Relaxed structures from a DFT study of W at the coincidence interface of Cu(111) with Ti-terminated TiN(111)

They can include metastable forms and reference structures, such as a clean host or a free molecule. Learned potentials proposed many of the starting structures, and made any amorphous part.

A slab (Cu83N27Ti36W, net moment 5.6 μB), relaxed in r2SCAN with the first 30 atoms held:
147
Lattice="7.5849 4.3791 0 -7.5849 4.3791 0 0 0 34.93" pbc="T T F"
N -1.696 2.94 12.618
N 3.361 2.94 12.618
N 0.833 7.319 12.618
N 0.833 1.48 12.66
N -4.224 4.399 12.66
N 0.833 4.399 12.66
N 5.889 4.399 12.66
N -1.696 5.859 12.66
N 3.361 5.859 12.66
Ti -2.523 1.507 13.802
Ti 2.534 1.507 13.802
Ti -0.041 2.94 13.802
Ti 5.015 2.94 13.802
Ti -2.523 4.372 13.802
Ti 2.534 4.372 13.802
Ti 0.006 5.886 13.802
Ti 2.487 7.319 13.802
Ti 0.006 8.751 13.802
Cu -1.696 2.94 16.009
Cu 3.361 2.94 16.009
Cu 0.833 7.319 16.009
Cu -0.502 0.866 16.082
Cu -4.089 2.943 16.082
Cu 0.968 2.943 16.082
Cu -5.553 5.011 16.082
Cu -0.496 5.011 16.082
Cu 4.561 5.011 16.082
Cu -3.03 5.244 16.082
Cu 2.026 5.245 16.082
Cu -1.56 7.322 16.082
Ti -0.01 0.02 6.503
Ti -2.538 1.48 6.502
Ti 2.518 1.48 6.502
Ti -5.067 2.94 6.502
Ti -0.01 2.939 6.502
Ti 5.046 2.94 6.502
Ti -2.538 4.399 6.502
Ti 2.518 4.399 6.502
Ti -0.01 5.859 6.502
N -0.853 1.48 7.656
N -3.381 2.94 7.656
N 1.676 2.939 7.656
N -5.909 4.399 7.656
N -0.853 4.399 7.656
N 4.204 4.399 7.656
N -3.381 5.859 7.656
N 1.676 5.859 7.656
N -0.853 7.319 7.656
Ti 0.833 1.48 8.878
Ti -1.695 2.939 8.881
Ti 3.361 2.939 8.881
Ti -4.224 4.399 8.877
Ti 0.833 4.399 8.877
Ti 5.889 4.399 8.877
Ti -1.695 5.859 8.878
Ti 3.361 5.859 8.877
Ti 0.833 7.318 8.881
N -0.01 0.02 10.15
N -2.538 1.48 10.15
N 2.519 1.48 10.15
N -5.067 2.94 10.15
N -0.011 2.94 10.15
N 5.046 2.94 10.15
N -2.538 4.399 10.15
N 2.518 4.399 10.15
N -0.01 5.86 10.15
Ti -0.851 1.476 11.425
Ti -3.386 2.94 11.424
Ti 1.671 2.94 11.424
Ti -5.907 4.403 11.424
Ti -0.851 4.404 11.424
Ti 4.206 4.403 11.424
Ti -3.379 5.855 11.425
Ti 1.677 5.855 11.425
Ti -0.857 7.319 11.424
Cu -2.935 2.19 18.153
Cu -0.42 2.24 18.155
Cu 2.12 2.19 18.153
Cu -6.779 4.393 18.155
Cu -4.221 4.4 18.159
Cu -1.723 4.392 18.156
Cu 0.836 4.401 18.159
Cu 3.333 4.392 18.154
Cu 5.892 4.402 18.159
Cu -2.948 6.619 18.154
Cu -0.408 6.567 18.153
Cu 2.107 6.618 18.154
Cu -1.687 1.482 20.224
Cu 0.836 1.479 20.215
Cu -5.488 3.674 20.221
Cu -2.96 3.666 20.225
Cu -0.431 3.675 20.219
Cu 2.095 3.666 20.224
Cu 4.625 3.675 20.221
Cu -4.219 5.862 20.218
Cu -1.693 5.858 20.215
Cu 0.841 5.859 20.224
Cu 3.368 5.861 20.211
Cu -0.433 8.04 20.219
Cu -0.424 0.746 22.281
Cu -4.216 2.943 22.287
Cu -1.69 2.942 22.287
Cu 0.836 2.941 22.286
Cu 3.362 2.945 22.286
Cu -5.486 5.133 22.287
Cu -2.958 5.135 22.281
Cu -0.427 5.131 22.285
Cu 2.108 5.134 22.279
Cu 4.634 5.134 22.286
Cu -1.692 7.316 22.287
Cu 0.839 7.316 22.286
Cu -6.747 4.393 24.348
Cu -4.223 4.407 24.348
Cu 3.373 4.406 24.349
Cu 5.897 4.395 24.348
Cu -2.961 6.594 24.348
Cu 2.111 6.593 24.349
Cu -2.953 2.212 24.356
Cu -0.425 2.204 24.353
Cu 2.103 2.212 24.354
Cu -1.695 4.405 24.353
Cu 0.846 4.406 24.35
Cu -0.425 6.591 24.354
Cu -1.709 1.453 26.426
Cu 0.861 1.453 26.423
Cu -5.48 3.671 26.405
Cu -2.988 3.669 26.425
Cu 2.139 3.668 26.424
Cu 4.632 3.672 26.405
Cu -4.217 5.862 26.413
Cu -1.703 5.894 26.423
Cu 0.854 5.893 26.424
Cu 3.368 5.861 26.415
Cu -0.424 8.051 26.413
W -0.425 3.671 26.527
Cu -0.424 0.753 28.462
Cu -4.24 2.924 28.469
Cu 3.391 2.925 28.468
Cu -5.454 5.12 28.466
Cu -2.952 5.132 28.462
Cu 2.104 5.131 28.464
Cu 4.606 5.12 28.469
Cu -1.685 7.35 28.466
Cu 0.837 7.35 28.468
Cu -1.718 2.925 28.565
Cu 0.87 2.923 28.563
Cu -0.425 5.166 28.563

A slab (Cu84N27Ti36W, net moment 3.7 μB), relaxed in r2SCAN with the first 30 atoms held:
148
Lattice="7.5849 4.3791 0 -7.5849 4.3791 0 0 0 34.93" pbc="T T F"
N -1.696 2.94 12.618
N 3.361 2.94 12.618
N 0.833 7.319 12.618
N 0.833 1.48 12.66
N -4.224 4.399 12.66
N 0.833 4.399 12.66
N 5.889 4.399 12.66
N -1.696 5.859 12.66
N 3.361 5.859 12.66
Ti -2.523 1.507 13.802
Ti 2.534 1.507 13.802
Ti -0.041 2.94 13.802
Ti 5.015 2.94 13.802
Ti -2.523 4.372 13.802
Ti 2.534 4.372 13.802
Ti 0.006 5.886 13.802
Ti 2.487 7.319 13.802
Ti 0.006 8.751 13.802
Cu -1.696 2.94 16.009
Cu 3.361 2.94 16.009
Cu 0.833 7.319 16.009
Cu -0.502 0.866 16.082
Cu -4.089 2.943 16.082
Cu 0.968 2.943 16.082
Cu -5.553 5.011 16.082
Cu -0.496 5.011 16.082
Cu 4.561 5.011 16.082
Cu -3.03 5.244 16.082
Cu 2.026 5.245 16.082
Cu -1.56 7.322 16.082
W -1.613 2.781 4.595
Ti -0.03 0.056 6.461
Ti -2.507 1.527 6.518
Ti 2.517 1.477 6.494
Ti -5.049 2.942 6.476
Ti -0.067 2.936 6.515
Ti 5.049 2.939 6.494
Ti -2.503 4.338 6.478
Ti 2.519 4.398 6.498
Ti -0.02 5.846 6.476
N 1.701 2.937 7.647
N -5.915 4.395 7.629
N 4.193 4.375 7.649
N -3.386 5.868 7.633
N 1.673 5.864 7.633
N -0.846 7.322 7.629
N -0.852 1.479 7.706
N -3.384 2.947 7.686
N -0.857 4.405 7.684
Ti 0.847 1.478 8.875
Ti -1.698 2.945 8.936
Ti 3.363 2.935 8.877
Ti -4.228 4.41 8.866
Ti 0.843 4.4 8.871
Ti 5.884 4.386 8.875
Ti -1.703 5.868 8.866
Ti 3.355 5.85 8.872
Ti 0.832 7.321 8.86
N -0.009 0.019 10.144
N -5.068 2.94 10.141
N 2.519 4.398 10.15
N -0.01 5.861 10.141
N -2.541 1.475 10.157
N 2.519 1.479 10.152
N -0.004 2.94 10.157
N 5.047 2.938 10.152
N -2.542 4.406 10.156
Ti -0.85 1.474 11.426
Ti -3.389 2.94 11.425
Ti 1.669 2.94 11.421
Ti -5.907 4.402 11.42
Ti -0.849 4.406 11.425
Ti 4.207 4.405 11.422
Ti -3.378 5.853 11.42
Ti 1.677 5.856 11.42
Ti -0.856 7.318 11.42
Cu -2.936 2.189 18.154
Cu -0.421 2.24 18.154
Cu 2.12 2.189 18.154
Cu -6.779 4.392 18.155
Cu -4.222 4.401 18.158
Cu -1.722 4.393 18.155
Cu 0.835 4.401 18.158
Cu 3.334 4.393 18.154
Cu 5.891 4.401 18.158
Cu -2.949 6.62 18.154
Cu -0.408 6.569 18.154
Cu 2.107 6.62 18.155
Cu -1.688 1.482 20.222
Cu 0.836 1.48 20.215
Cu -5.488 3.675 20.222
Cu -2.961 3.666 20.223
Cu -0.431 3.675 20.222
Cu 2.095 3.667 20.223
Cu 4.625 3.675 20.222
Cu -4.216 5.861 20.222
Cu -1.693 5.859 20.215
Cu 0.84 5.861 20.222
Cu 3.364 5.859 20.215
Cu -0.433 8.046 20.223
Cu -0.429 0.751 22.286
Cu -4.223 2.94 22.286
Cu -1.694 2.941 22.285
Cu 0.834 2.94 22.286
Cu 3.363 2.941 22.286
Cu -5.486 5.131 22.285
Cu -2.957 5.13 22.286
Cu -0.43 5.132 22.285
Cu 2.1 5.13 22.286
Cu 4.627 5.131 22.285
Cu -1.694 7.319 22.286
Cu 0.834 7.32 22.286
Cu -2.955 2.213 24.352
Cu -0.427 2.212 24.352
Cu 2.101 2.213 24.352
Cu -6.748 4.402 24.352
Cu -4.22 4.402 24.351
Cu -1.691 4.402 24.352
Cu 0.837 4.402 24.351
Cu 3.365 4.402 24.352
Cu 5.893 4.402 24.351
Cu -2.955 6.591 24.352
Cu -0.427 6.592 24.352
Cu 2.101 6.591 24.352
Cu -1.688 1.485 26.411
Cu 0.84 1.484 26.41
Cu -5.481 3.674 26.411
Cu -2.953 3.674 26.411
Cu -0.424 3.674 26.411
Cu 2.104 3.674 26.411
Cu 4.633 3.674 26.411
Cu -4.217 5.864 26.411
Cu -1.688 5.863 26.41
Cu 0.84 5.864 26.411
Cu 3.369 5.863 26.41
Cu -0.424 8.054 26.411
Cu -0.424 0.755 28.452
Cu -4.217 2.944 28.452
Cu -1.689 2.944 28.453
Cu 0.84 2.944 28.452
Cu 3.368 2.944 28.453
Cu -5.481 5.134 28.453
Cu -2.953 5.134 28.452
Cu -0.424 5.134 28.453
Cu 2.104 5.134 28.452
Cu 4.632 5.133 28.453
Cu -1.689 7.323 28.452
Cu 0.84 7.323 28.453

A slab (Cu84N27Ti36W, net moment 3.7 μB), relaxed in r2SCAN with the first 30 atoms held:
148
Lattice="7.5849 4.3791 0 -7.5849 4.3791 0 0 0 34.93" pbc="T T F"
N -1.696 2.94 12.618
N 3.361 2.94 12.618
N 0.833 7.319 12.618
N 0.833 1.48 12.66
N -4.224 4.399 12.66
N 0.833 4.399 12.66
N 5.889 4.399 12.66
N -1.696 5.859 12.66
N 3.361 5.859 12.66
Ti -2.523 1.507 13.802
Ti 2.534 1.507 13.802
Ti -0.041 2.94 13.802
Ti 5.015 2.94 13.802
Ti -2.523 4.372 13.802
Ti 2.534 4.372 13.802
Ti 0.006 5.886 13.802
Ti 2.487 7.319 13.802
Ti 0.006 8.751 13.802
Cu -1.696 2.94 16.009
Cu 3.361 2.94 16.009
Cu 0.833 7.319 16.009
Cu -0.502 0.866 16.082
Cu -4.089 2.943 16.082
Cu 0.968 2.943 16.082
Cu -5.553 5.011 16.082
Cu -0.496 5.011 16.082
Cu 4.561 5.011 16.082
Cu -3.03 5.244 16.082
Cu 2.026 5.245 16.082
Cu -1.56 7.322 16.082
W 0.649 1.477 4.595
Ti 0.015 0.071 6.517
Ti -2.496 1.48 6.461
Ti 2.448 1.48 6.479
Ti 0.015 2.888 6.517
Ti 5.045 2.943 6.495
Ti -5.073 2.956 6.476
Ti -2.54 4.396 6.494
Ti 2.513 4.383 6.477
Ti -0.01 5.859 6.499
N -3.381 2.932 7.63
N -0.867 4.421 7.648
N 4.203 4.406 7.63
N -3.37 5.859 7.634
N 1.683 5.859 7.634
N -0.867 7.297 7.649
N -0.854 1.48 7.708
N 1.684 2.939 7.686
N -5.901 4.4 7.686
Ti 0.84 1.48 8.933
Ti 3.373 2.937 8.87
Ti -1.704 2.951 8.879
Ti -4.212 4.401 8.866
Ti 0.829 4.409 8.871
Ti 5.881 4.388 8.875
Ti -1.7 5.859 8.874
Ti 3.364 5.859 8.856
Ti 0.829 7.308 8.876
N -2.539 1.48 10.144
N -5.066 2.939 10.141
N 2.52 4.399 10.141
N -0.011 5.859 10.15
N -0.013 0.014 10.158
N 2.527 1.48 10.156
N -0.013 2.945 10.157
N 5.045 2.94 10.153
N -2.539 4.398 10.153
Ti -0.852 1.476 11.426
Ti -3.387 2.939 11.42
Ti 1.672 2.942 11.425
Ti -5.906 4.402 11.425
Ti -0.849 4.402 11.422
Ti 4.205 4.405 11.42
Ti -3.381 5.855 11.42
Ti 1.679 5.855 11.42
Ti -0.857 7.32 11.422
Cu -2.936 2.189 18.154
Cu -0.421 2.241 18.154
Cu 2.12 2.19 18.154
Cu -6.779 4.393 18.155
Cu -4.222 4.401 18.158
Cu -1.723 4.393 18.155
Cu 0.835 4.401 18.158
Cu 3.334 4.393 18.155
Cu 5.891 4.401 18.158
Cu -2.949 6.62 18.154
Cu -0.408 6.569 18.154
Cu 2.108 6.62 18.155
Cu -1.688 1.482 20.222
Cu 0.836 1.48 20.215
Cu -5.488 3.675 20.222
Cu -2.962 3.667 20.223
Cu -0.431 3.675 20.222
Cu 2.095 3.667 20.223
Cu 4.625 3.675 20.222
Cu -4.216 5.861 20.222
Cu -1.693 5.859 20.215
Cu 0.84 5.861 20.222
Cu 3.364 5.859 20.215
Cu -0.433 8.046 20.223
Cu -0.429 0.751 22.286
Cu -4.223 2.94 22.286
Cu -1.694 2.941 22.286
Cu 0.834 2.94 22.286
Cu 3.363 2.941 22.286
Cu -5.487 5.132 22.285
Cu -2.957 5.13 22.286
Cu -0.43 5.132 22.285
Cu 2.1 5.13 22.286
Cu 4.627 5.131 22.285
Cu -1.695 7.319 22.286
Cu 0.834 7.32 22.286
Cu -2.956 2.213 24.352
Cu -0.427 2.212 24.352
Cu 2.101 2.213 24.352
Cu -6.748 4.402 24.352
Cu -4.22 4.402 24.351
Cu -1.691 4.402 24.352
Cu 0.837 4.402 24.351
Cu 3.365 4.402 24.352
Cu 5.893 4.402 24.351
Cu -2.956 6.591 24.352
Cu -0.427 6.592 24.352
Cu 2.101 6.591 24.352
Cu -1.688 1.485 26.411
Cu 0.84 1.484 26.41
Cu -5.481 3.674 26.411
Cu -2.953 3.674 26.411
Cu -0.424 3.674 26.411
Cu 2.104 3.674 26.411
Cu 4.632 3.674 26.411
Cu -4.217 5.864 26.411
Cu -1.688 5.863 26.41
Cu 0.84 5.864 26.411
Cu 3.369 5.863 26.41
Cu -0.425 8.053 26.411
Cu -0.425 0.755 28.452
Cu -4.217 2.944 28.452
Cu -1.689 2.944 28.453
Cu 0.839 2.944 28.452
Cu 3.368 2.944 28.453
Cu -5.481 5.133 28.453
Cu -2.953 5.134 28.452
Cu -0.425 5.134 28.453
Cu 2.104 5.134 28.452
Cu 4.632 5.133 28.452
Cu -1.689 7.323 28.452
Cu 0.839 7.323 28.453

A slab (Cu83N27Ti36W, net moment 5.5 μB), relaxed in r2SCAN with the first 30 atoms held:
147
Lattice="7.5849 4.3791 0 -7.5849 4.3791 0 0 0 34.93" pbc="T T F"
N -1.696 2.94 12.618
N 3.361 2.94 12.618
N 0.833 7.319 12.618
N 0.833 1.48 12.66
N -4.224 4.399 12.66
N 0.833 4.399 12.66
N 5.889 4.399 12.66
N -1.696 5.859 12.66
N 3.361 5.859 12.66
Ti -2.523 1.507 13.802
Ti 2.534 1.507 13.802
Ti -0.041 2.94 13.802
Ti 5.015 2.94 13.802
Ti -2.523 4.372 13.802
Ti 2.534 4.372 13.802
Ti 0.006 5.886 13.802
Ti 2.487 7.319 13.802
Ti 0.006 8.751 13.802
Cu -1.696 2.94 16.009
Cu 3.361 2.94 16.009
Cu 0.833 7.319 16.009
Cu -0.502 0.866 16.082
Cu -4.089 2.943 16.082
Cu 0.968 2.943 16.082
Cu -5.553 5.011 16.082
Cu -0.496 5.011 16.082
Cu 4.561 5.011 16.082
Cu -3.03 5.244 16.082
Cu 2.026 5.245 16.082
Cu -1.56 7.322 16.082
Ti -0.01 0.019 6.502
Ti -2.538 1.48 6.502
Ti 2.519 1.48 6.502
Ti -5.067 2.939 6.502
Ti -0.01 2.939 6.502
Ti 5.047 2.939 6.502
Ti -2.538 4.399 6.502
Ti 2.519 4.399 6.502
Ti -0.01 5.859 6.502
N -0.853 1.48 7.655
N -3.381 2.939 7.655
N 1.676 2.939 7.655
N -5.909 4.399 7.655
N -0.853 4.399 7.655
N 4.204 4.399 7.655
N -3.381 5.859 7.655
N 1.676 5.859 7.655
N -0.852 7.318 7.655
Ti 0.833 1.479 8.877
Ti -1.695 2.939 8.881
Ti 3.361 2.939 8.881
Ti -4.223 4.399 8.877
Ti 0.833 4.399 8.877
Ti 5.89 4.399 8.877
Ti -1.695 5.859 8.877
Ti 3.361 5.859 8.877
Ti 0.833 7.318 8.881
N -0.01 0.019 10.15
N -2.538 1.48 10.149
N 2.519 1.48 10.149
N -5.067 2.939 10.149
N -0.011 2.939 10.15
N 5.046 2.939 10.15
N -2.538 4.399 10.15
N 2.519 4.398 10.15
N -0.01 5.859 10.15
Ti -0.851 1.476 11.425
Ti -3.386 2.939 11.424
Ti 1.671 2.939 11.424
Ti -5.907 4.403 11.424
Ti -0.85 4.404 11.424
Ti 4.206 4.404 11.424
Ti -3.379 5.855 11.424
Ti 1.678 5.855 11.424
Ti -0.858 7.319 11.425
Cu -2.938 2.188 18.155
Cu -0.421 2.24 18.152
Cu 2.118 2.189 18.152
Cu -6.781 4.392 18.153
Cu -4.222 4.401 18.16
Cu -1.723 4.392 18.153
Cu 0.834 4.399 18.156
Cu 3.332 4.392 18.152
Cu 5.89 4.401 18.16
Cu -2.95 6.619 18.156
Cu -0.408 6.569 18.156
Cu 2.106 6.619 18.156
Cu -1.685 1.484 20.221
Cu 0.835 1.48 20.214
Cu -5.489 3.676 20.223
Cu -2.96 3.667 20.223
Cu -0.431 3.675 20.221
Cu 2.096 3.667 20.221
Cu 4.624 3.676 20.223
Cu -4.22 5.863 20.221
Cu -1.693 5.859 20.215
Cu 0.84 5.857 20.221
Cu 3.364 5.859 20.216
Cu -0.433 8.046 20.224
Cu -0.425 0.749 22.287
Cu -4.221 2.942 22.288
Cu -1.695 2.947 22.286
Cu 0.835 2.941 22.277
Cu 3.367 2.946 22.286
Cu -5.486 5.129 22.286
Cu -2.964 5.137 22.283
Cu -0.432 5.134 22.286
Cu 2.105 5.133 22.287
Cu 4.637 5.138 22.283
Cu -1.693 7.32 22.288
Cu 0.836 7.312 22.282
Cu -0.43 2.212 24.332
Cu 2.106 2.212 24.334
Cu -6.746 4.385 24.346
Cu -1.706 4.413 24.346
Cu 0.838 4.408 24.333
Cu 3.382 4.412 24.345
Cu -2.95 2.219 24.361
Cu -4.224 4.404 24.361
Cu 5.9 4.405 24.361
Cu -2.959 6.599 24.362
Cu -0.428 6.588 24.362
Cu 2.105 6.586 24.362
Cu -1.68 1.491 26.429
Cu 0.839 1.469 26.376
Cu -5.484 3.663 26.427
Cu -2.963 3.683 26.428
Cu -0.439 3.682 26.376
Cu 2.118 3.684 26.377
Cu 4.641 3.683 26.428
Cu -4.227 5.87 26.428
Cu -1.7 5.868 26.427
Cu 0.838 5.853 26.428
Cu 3.38 5.868 26.427
Cu -0.423 8.043 26.428
W 0.837 2.946 28.421
Cu -0.433 0.733 28.509
Cu -4.218 2.945 28.481
Cu -1.714 2.951 28.51
Cu 3.39 2.951 28.508
Cu -5.476 5.112 28.507
Cu -2.958 5.137 28.488
Cu 4.635 5.137 28.49
Cu -0.443 5.153 28.508
Cu 2.119 5.153 28.507
Cu -1.69 7.324 28.481
Cu 0.838 7.321 28.489

A slab (Cu84N27Ti36W, net moment 1.4 μB), relaxed in r2SCAN with the first 30 atoms held:
148
Lattice="7.5849 4.3791 0 -7.5849 4.3791 0 0 0 34.93" pbc="T T F"
N -1.696 2.94 12.618
N 3.361 2.94 12.618
N 0.833 7.319 12.618
N 0.833 1.48 12.66
N -4.224 4.399 12.66
N 0.833 4.399 12.66
N 5.889 4.399 12.66
N -1.696 5.859 12.66
N 3.361 5.859 12.66
Ti -2.523 1.507 13.802
Ti 2.534 1.507 13.802
Ti -0.041 2.94 13.802
Ti 5.015 2.94 13.802
Ti -2.523 4.372 13.802
Ti 2.534 4.372 13.802
Ti 0.006 5.886 13.802
Ti 2.487 7.319 13.802
Ti 0.006 8.751 13.802
Cu -1.696 2.94 16.009
Cu 3.361 2.94 16.009
Cu 0.833 7.319 16.009
Cu -0.502 0.866 16.082
Cu -4.089 2.943 16.082
Cu 0.968 2.943 16.082
Cu -5.553 5.011 16.082
Cu -0.496 5.011 16.082
Cu 4.561 5.011 16.082
Cu -3.03 5.244 16.082
Cu 2.026 5.245 16.082
Cu -1.56 7.322 16.082
W -1.634 2.815 4.588
Ti -0.028 0.052 6.464
Ti -2.509 1.529 6.514
Ti 2.518 1.478 6.495
Ti -5.046 2.943 6.473
Ti -0.067 2.939 6.513
Ti 5.048 2.939 6.495
Ti -2.506 4.343 6.491
Ti 2.518 4.399 6.497
Ti -0.022 5.844 6.474
N 1.7 2.937 7.646
N -5.914 4.395 7.628
N 4.193 4.376 7.647
N -3.387 5.869 7.637
N 1.673 5.864 7.63
N -0.847 7.321 7.628
N -0.852 1.478 7.701
N -3.385 2.945 7.688
N -0.855 4.405 7.687
Ti 0.846 1.478 8.875
Ti -1.697 2.943 8.935
Ti 3.363 2.936 8.877
Ti -4.229 4.409 8.869
Ti 0.843 4.4 8.872
Ti 5.885 4.386 8.874
Ti -1.701 5.868 8.869
Ti 3.355 5.851 8.872
Ti 0.832 7.32 8.859
N -0.009 0.019 10.143
N -5.068 2.94 10.141
N 2.519 4.398 10.149
N -0.009 5.861 10.141
N -2.541 1.475 10.157
N 2.519 1.48 10.152
N -0.004 2.94 10.157
N 5.046 2.939 10.152
N -2.542 4.405 10.156
Ti -0.85 1.474 11.426
Ti -3.389 2.94 11.425
Ti 1.668 2.94 11.421
Ti -5.908 4.402 11.42
Ti -0.849 4.406 11.426
Ti 4.207 4.405 11.422
Ti -3.378 5.853 11.421
Ti 1.677 5.856 11.42
Ti -0.856 7.319 11.42
Cu -2.936 2.189 18.154
Cu -0.421 2.24 18.154
Cu 2.12 2.19 18.154
Cu -6.779 4.393 18.155
Cu -4.222 4.401 18.158
Cu -1.723 4.393 18.155
Cu 0.835 4.401 18.158
Cu 3.334 4.393 18.154
Cu 5.891 4.401 18.158
Cu -2.949 6.62 18.154
Cu -0.408 6.569 18.154
Cu 2.107 6.62 18.155
Cu -1.688 1.482 20.222
Cu 0.836 1.48 20.215
Cu -5.488 3.675 20.222
Cu -2.962 3.667 20.223
Cu -0.431 3.675 20.222
Cu 2.095 3.667 20.223
Cu 4.625 3.675 20.222
Cu -4.216 5.861 20.222
Cu -1.693 5.859 20.215
Cu 0.84 5.861 20.222
Cu 3.364 5.859 20.215
Cu -0.433 8.046 20.223
Cu -0.429 0.751 22.286
Cu -4.223 2.94 22.286
Cu -1.694 2.941 22.285
Cu 0.834 2.94 22.286
Cu 3.362 2.941 22.285
Cu -5.487 5.132 22.285
Cu -2.957 5.13 22.286
Cu -0.43 5.132 22.285
Cu 2.099 5.13 22.286
Cu 4.627 5.131 22.285
Cu -1.695 7.319 22.286
Cu 0.834 7.32 22.286
Cu -2.956 2.213 24.351
Cu -0.427 2.212 24.352
Cu 2.101 2.213 24.351
Cu -6.748 4.402 24.352
Cu -4.22 4.402 24.351
Cu -1.692 4.402 24.351
Cu 0.836 4.402 24.351
Cu 3.365 4.402 24.352
Cu 5.893 4.402 24.351
Cu -2.956 6.591 24.352
Cu -0.427 6.592 24.351
Cu 2.101 6.591 24.352
Cu -1.689 1.485 26.411
Cu 0.84 1.484 26.41
Cu -5.481 3.674 26.411
Cu -2.953 3.674 26.411
Cu -0.424 3.674 26.411
Cu 2.104 3.674 26.411
Cu 4.632 3.674 26.411
Cu -4.217 5.864 26.411
Cu -1.688 5.863 26.41
Cu 0.84 5.864 26.411
Cu 3.368 5.863 26.41
Cu -0.425 8.054 26.411
Cu -0.425 0.755 28.452
Cu -4.217 2.944 28.452
Cu -1.689 2.944 28.453
Cu 0.839 2.944 28.452
Cu 3.367 2.944 28.453
Cu -5.481 5.133 28.452
Cu -2.953 5.134 28.452
Cu -0.425 5.134 28.452
Cu 2.104 5.134 28.452
Cu 4.632 5.133 28.452
Cu -1.689 7.323 28.452
Cu 0.839 7.323 28.453
